DFT results

SiH₂Cl₂* → SiH₂Cl* + Cl* over RuSi(110) in the CsCl structure type, Ru/Si-terminated, carrying 16.5 Ru/nm², cell cross-section 0.97 nm^2 by rev-vdW-DF2 (remark: this method missed its lab check on clean surfaces' barriers; the program warned about an electronic state; an adsorbed state may be short-lived; it may split as it lands; the surface itself rearranges; a lower path, on which other bonds change too, may exist; the path may rise further; only an estimate, as no saddle converged) => activation barrier from the adsorbed reactant 0.52 eV
dissociation of adsorbed N₂ into 2 adsorbed N atoms on Ir(100) by optB88-vdW//rev-vdW-DF2 (remark: the same calculation in rev-vdW-DF2 missed its lab check) => activation barrier from the adsorbed reactant 1.21 eV, energy of the transition state relative to the gas-phase reactant 0.52 eV
reaction Al(CH3CH(CH2)CH3)(EtCp)* → Al(EtCp)* + CH3CH(CH2)CH3* on Al-terminated NiAl(100) by RPBE//rev-vdW-DF2 (remark: an adsorbate's ring lies on the surface, and has nearly left its metal) => activation barrier from the adsorbed reactant 0.88 eV
CH₃CH(ads) → CH₃(ads) + CH(ads) on mixed-terminated (Si/Ti) Ti₅Si₃(0001) by optB88-vdW//rev-vdW-DF2 (remark: the same calculation in rev-vdW-DF2 missed its lab check; the program warned about an electronic state) => activation barrier from the adsorbed reactant 1.18 eV
decomposition of Ni(CO)₄* to Ni(CO)₃* + CO* on I-covered Ni/Si-terminated NiSi(111) at 4.3 I/nm², cell cross-section 1.16 nm^2 by r2SCAN+rVV10//rev-vdW-DF2 (remark: the same calculation in rev-vdW-DF2 missed its lab check on clean surfaces' barriers) => activation barrier from the adsorbed reactant 0.36 eV, energy of the transition state relative to the gas-phase reactant -0.08 eV
reaction HI* → H* + I* on Mo(110) precovered with 1.1 PhMe per nm², cell cross-section 1.75 nm^2 by r2SCAN+rVV10//rev-vdW-DF2 (remark: the same calculation in rev-vdW-DF2 missed its lab check on clean surfaces' barriers) => activation barrier from the adsorbed reactant 0.02 eV, reverse activation barrier from the separately adsorbed products 2.82 eV
the reaction WOCl4* → WCl4* + O* on Si-terminated tetragonal WSi2(112) precovered with 3.2 N(CH3)2 per nm², 1.24 nm² cell by r2SCAN+rVV10//rev-vdW-DF2 (remark: the same calculation in rev-vdW-DF2 missed its lab check on clean surfaces' barriers; the barrier may be far too high, as the path may not begin at the reactant's lowest pose; the surface itself rearranges; the path may rise further; only an estimate, as no saddle converged) => activation barrier from the adsorbed reactant 1.49 eV
TaF* decomposition into Ta* and F* on the Si-terminated (101̄2) surface of TaSi₂ precovered with 2.6 SiCl species per nm², cell cross-section 1.53 nm^2 by optB88-vdW//rev-vdW-DF2 (remark: the same calculation in rev-vdW-DF2 missed its lab check on clean surfaces' barriers) => activation barrier from the adsorbed reactant 1.59 eV, reverse activation barrier from the separately adsorbed products 0.20 eV, energy of the transition state less that on the clean surface, both relative to the gas -0.13 eV
reaction Ru(MeCp)2* → Ru(cyclo[C(CH2)CHCHCHCH])(MeCp)* + H* on Ru(0001) precovered with 1.3 (MeCp) per nm², cell cross-section 1.59 nm^2 by RPBE//rev-vdW-DF2 (remark: the reactant is unbound in this method, so this means little) => activation barrier from the adsorbed reactant 0.77 eV
the reaction Me-amd* → CH3NC(CH3)NCH2* + H* on Al/Ru-terminated RuAl(110), Me-amd: N,N'-dimethylacetamidinate by rev-vdW-DF2 (remark: this method missed its lab check) => activation barrier from the adsorbed reactant 0.50 eV
dissociation of adsorbed Co(CO)₃ into adsorbed Co(CO)₂ and CO on Si-terminated CoSi₂(111) with 2.7 preadsorbed Co atoms per nm², cell cross-section 1.12 nm^2 by rev-vdW-DF2 (remark: this method missed its lab check on clean surfaces' barriers) => activation barrier from the adsorbed reactant 0.11 eV
reaction Hdmap* → dmap* + H* on Al-terminated Ni2Al3(10-11), Hdmap: 1-dimethylamino-2-propanol, dmap: 1-dimethylamino-2-propoxide by r2SCAN+rVV10//rev-vdW-DF2 (remark: the same calculation in rev-vdW-DF2 missed its lab check) => activation barrier from the adsorbed reactant 0.29 eV, energy of the transition state relative to the gas-phase reactant -1.19 eV